{"compound": "monoclinic Hg2AtBr3", "space_group": "Cm, #8", "method": "TASK", "theoretical bandgap energy [eV]": 2.78}
{"compound": "trigonal lithium iodide", "space_group": "P-3m1, #164", "system": "+1% uniaxial strain parallel to [1-100]", "method": "DD-r²SCANH", "theoretical bandgap energy [eV]": 6.67, "experiment": "unstrained LiI (Fm-3m): band gap = 5.9 eV"}